Crystal  Functional  Remark  Ir-I internuclear distance to the outgoing ligand in the undissociated reactant [Å]  Wiberg-Mayer bond order to the leaving group (total)  Relaxed force constant of the dissociating bond [N/m]  QTAIM charge of the leaving ligand in the reactant [e]  Bond snapping energy (electronic, unrelaxed fragments) [kJ/mol]
the gas-phase reaction IrI3 → IrI2 + I  PBE0-D3(BJ)  a ground state's spin is unsure  2.483  1.00  224  -0.02  218